Task: estimate the r2SCAN meta-GGA result for Fe2Ir2H (I4/mmm, #139).
Answer: volume 11 Å³ per atom

Task: estimate the r2SCAN meta-GGA result for CoBeSi (Imm2, #44).
Answer: net magnetic moment 0.0 μB per atom

Task: estimate the PBE0 result for perovskite CsCdF3.
Answer: net magnetic moment 0.0 μB per atom

Task: estimate the GGA-PBEsol result for KTi4As5 (P-6m2, #187).
Answer: formation energy -0.8 eV per atom

Q: What does r2SCAN+U give for Li2Ni3RhO6 (C2/m, #12)?
A: The volume is 9 Å³ per atom.

Task: estimate the GGA-PBE result for GeTa2O7 (F222).
Answer: net magnetic moment 0.0 μB per atom

Q: What does r2SCAN meta-GGA give for ScFe4P2 (P42/mnm, #136) (without spin polarization)?
A: The density is 6.71 g/cm³, the cohesive energy is 4.64 eV/atom and the states at Fermi level is 1.14 per eV per atom.

Task: estimate the r2SCAN meta-GGA result for CrFe2SnGe2 (Cmmm, #65).
Answer: volume 16 Å³ per atom

Task: estimate the r2SCAN meta-GGA result for HfNbP (Pnma, #62).
Answer: net magnetic moment 0.0 μB per atom

Q: What does RPBE give for La2BiAs (R-3m, #166) (compare: mixture)?
A: The volume in RPBE is 34.03 Å³ per atom and the formation energy in RPBE is -1.276 eV per atom.

Q: What does r2SCAN meta-GGA give for (PHClF)(PClF2) (P1)?
A: The density is 1.78 g/cm³, the energy above competing phases is 100 meV/atom and the cohesive energy is 3.26 eV/atom.

Q: What does HSEsol give for cubic Na3SbSe4 (I-43m)?
A: The computed least direct gap is 1.99 eV, the density is 4.12 g/cm³ and the energy above competing phases is -7 meV/atom.

Q: What does HSE06 hybrid DFT give for LiRhSe2 (P-3m1, #164)?
A: The computed band gap is 1.2 eV.

Q: What does r2SCAN meta-GGA give for HfMnPt2 (I4/mmm, #139)?
A: The formation energy is -0.9 eV per atom.

Q: What does r2SCAN+U give for Ba2FeSbO6 (Fm-3m, #225)?
A: The volume is 13 Å³ per atom.

Q: What does PBE+U give for BaSrFe2O6 (R-3m, #166)?
A: The net magnetic moment is 0.5 μB per atom.